Simulation summary

With DFT (PBE), we obtain for GaIn5Pt3 (#119) a lowest q = 0 optical phonon frequency ν_opt (minus sign if imaginary) of 46.12 1/cm.

With SevenNet-0 (machine-learned potential), we obtain for CoFeB2 (#38) a lowest q = 0 optical phonon frequency ν_opt (minus sign if imaginary) of 182.9 1/cm.